Computed values

Crystal	Space group	System	Method	Result
GdCoC	P42/mmc	N substituting for C, 1 in 8	BEEF-vdW	DOS within ~0.4 eV of EF 0.697 states/eV per atom; spin polarization around the Fermi energy 7.96 %; net spin magnetization integrated over the cell 55.72 μ_B; maximum site-projected spin moment 6.772 μ_B
tetragonal Ta₃Nb₄CN₆	I4mm	antimony on the niobium site (Sb_{Nb}) (site 3 of 4), with 25% antimony	r²SCAN	DOS within ~0.4 eV of EF 0.428 states/eV per atom